Crystal; Space group; System; Method; Remark; Result; observed
NbSSe; Pm; -; DFT-r2SCAN; doubtful; electronic density of states near the Fermi level (within about 0.4 eV) 0.586 states/eV per atom; -
Mg4CdS5(11-20) slab; R3m, rhombohedral; 6.1 Å thick; revTPSS; -; EA 3.2 eV; -
VP2O7; P21; -; PBE+U; -; theoretical electronic band gap 1.6 eV; -
Nb2Br3Cl5; P1; -; vdW-DF-cx; -; V/N 25 Å³/atom; -
CdI2-type PtSe2; -; -; PBE+D3(BJ); -; "a-axis lattice constant 3.772 angstrom; c 4.829 angstrom; density 9.853 g/cc; average distance from each atom to its closest neighbor 2.526 angstrom; mean interatomic distance between platinum and its 6 nearest neighbouring atoms 2.526 angstrom"; a = 3.732, c = 5.072 Å (CdI2 type), density 9.53 g/cm³
NbN(1 1 0) slab; I4_1md, tetragonal; 7.1 Å thick; DFT-PBEsol; doubtful: the gap is so narrow that the bands may be crossed or inverted; theoretical direct gap E_g,dir 0.167 eV; -
BaCr2As2; I4/mmm; (101) surface, 3.8 Å film; DFT-PBEsol; not the ground state; magnetization M 1.6 Bohr magnetons per atom; -
TiGeO4; Cmmm; -; DFT-r2SCAN; -; "arithmetic mean of the Voigt and Reuss shear moduli 133.5 GPa; isotropic Young's modulus in the Voigt–Reuss–Hill (VRH) scheme 338.1 GPa"; -
MgCd2ZnS4; Pm, monoclinic; neutral vacant sulfur site (next to 3 Cd and 1 Mg), 32-atom host supercell; DFT-r2SCAN; -; "average outward movement of the atoms coordinating the defect site -0.136 angstrom; largest displacement magnitude among host-lattice atoms 1.141 angstrom"; -
α′-Ag3In; Pm-3m; neutral O interstitial, 32-atom cell; DFT (LDA); doubtful; electronic density of states near the Fermi level (within about 0.4 eV) 0.292 states/eV per atom; -
InGa2AlO6; R3; Ge substituting for Al, 1 in 4; DFT-PBE; -; "theoretical widest gap in the density of states around E_F 1.943 eV; theoretical occupied-unoccupied gap 0.000 eV"; -
SnPtS2Te2; Cm, monoclinic; substitutional bromine impurity at the tellurium site (site 3 of 3), site fraction 1/8; DFT-PBEsol; doubtful; "net spin magnetization integrated over the cell 0.202 Bohr magnetons; maximum atom-resolved spin moment 0.048 Bohr magnetons"; -
rhombohedral BiAlO3(11-20) slab; R3c, rhombohedral; 5.4 Å thick; PBE+D4; -; EA 2.0 eV; -
NaTaN2; R-3m; (11-20) surface, 7.8 Å film; DFT-PBEsol; -; ionization potential (IP) 3.7 eV; -
Nb2W2S6TeSe; Pm; -; SCAN; doubtful: it includes the strain energy of another functional's geometry; E_form -0.9 eV atom⁻¹; -
Cr2Te3; R-3; (11-20) surface, 13.5 Å film; DFT-PBEsol; -; "electronic density of states near the Fermi level (within about 0.2 eV) 0.451 states/eV per atom; near-E_F spin polarization 89.65 %; maximum atom-resolved spin moment 3.075 Bohr magnetons"; -